CsAcTe2 (space group P6_3/mmc) | SevenNet-l3i5 (machine-learned potential) | softest optical mode frequency at q = 0 (negative if unstable): 17.41 cm-1
V5CuFe4 (space group P4/mmm) | rVV10 | softest optical mode frequency at q = 0 (negative if unstable): 71.88 cm-1
VW3S7Te (space group P3m1) | rVV10 | softest optical mode frequency at q = 0 (negative if unstable): 14.99 cm-1
vacancy-ordered double perovskite Cs2PtCl6, +0.8% strain applied along the [110] axis | DFT-PBEsol | softest optical mode frequency at q = 0 (negative if unstable): 47.61 cm-1 | orientationally averaged electronic relative permittivity ε_r,∞: 3.232 | mean long-wavelength refractive index: 1.798 [experiment: unstrained Cs2PtCl6 (cubic I1_1, Fm-3m): refractive index 1.757 (at 589 nm)]
Cs2PbHfSe4 (space group P2/m) | DFT-PBEsol | softest optical mode frequency at q = 0 (negative if unstable): 36.71 cm-1
C9H8BrNO (space group P-1), external pressure of 6 GPa | r2SCAN+D3(BJ) | softest optical mode frequency at q = 0 (negative if unstable): 77.68 cm-1
gray As (space group R-3m), +2.4% biaxial strain in the (0001) plane, other dimensions held | PET-OMat-S+D3(BJ) (machine-learned potential) | softest optical mode frequency at q = 0 (negative if unstable): 164.5 cm-1
MgCu2TiSe4 (space group I-4) | MACE-MPA-0 (machine-learned potential) | softest optical mode frequency at q = 0 (negative if unstable): 57.97 cm-1
C16H4F6P2O2 (space group P-1) | rVV10 | softest optical mode frequency at q = 0 (negative if unstable): 34.33 cm-1
AlYZn2 (space group Fm-3m) | DFT-PBEsol | softest optical mode frequency at q = 0 (negative if unstable): 136.2 cm-1
C28H30O2S2 (space group P-1), external pressure of 1 GPa | rVV10 | softest optical mode frequency at q = 0 (negative if unstable): 43.67 cm-1
LaFI2 (space group R3m) | rev-vdW-DF2 | softest optical mode frequency at q = 0 (negative if unstable): 67.14 cm-1
Hf4N5 (space group C2/m) | MACE-MPA-0 (machine-learned potential) | softest optical mode frequency at q = 0 (negative if unstable): 73.62 cm-1
As2SSe2 (space group C2/m) | PET-OMAD-S+D3(BJ) (machine-learned potential) | softest optical mode frequency at q = 0 (negative if unstable): 61.74 cm-1
Sc2CS (space group P-4m2) | DFT-PBEsol | softest optical mode frequency at q = 0 (negative if unstable): 134.5 cm-1
Zr2CrMnFe2 (space group Cmcm) | DFT-r2SCAN (remark: doubtful) | softest optical mode frequency at q = 0 (negative if unstable): 90.07 cm-1